Simulation summary

ωB97M-V/SMD//B3LYP-D4 gives the aqueous cleavage of the Si-Sb bond of SiH2(OH)-SbH2 (a cluster model of antimony-doped silicon) by HF with H3O⁺ (associative mechanism, 3 additional explicit waters, preformed etchant complex at 1 mol/L) (remark: this method missed its lab check) an electronic energy of the reactant complex relative to the separated reactants of -36.7 kJ/mol, an electronic energy of the first transition state relative to the separated reactants (Si-F forms and H transfer) of -5.4 kJ/mol, an electronic energy of the intermediate relative to the separated reactants (adduct) of -13.0 kJ/mol, an electronic energy of the second transition state relative to the separated reactants (Si-Sb breaks and H transfer) of 6.9 kJ/mol and an electronic energy of the product complex relative to the separated reactants of -124.8 kJ/mol.